DFT results

| crystal | symmetry | system | method | remark | common logarithm of the vacancy content per matrix atom that puts half of the He in He–vacancy complexes at 100 °C | common logarithm of the vacancy content per matrix atom that puts half of the He in He–vacancy complexes at 400 °C | common logarithm of the vacancy content per matrix atom that puts half of the He in He–vacancy complexes at 800 °C |
|---|---|---|---|---|---|---|---|
| TiSi2 | Cmcm | He trapped at a vacancy of Si, the lowest of the inequivalent Si sites | PBEsol on rescaled r2SCAN geometries | not checked against measurements | -31.4 | -17.9 | -11.7 |
| ZrN | Fm-3m, no. 225 | He bound to the N vacancy | r2SCAN+rVV10 on rescaled r2SCAN geometries | not checked against measurements | -12.5 | -7.5 | -5.1 |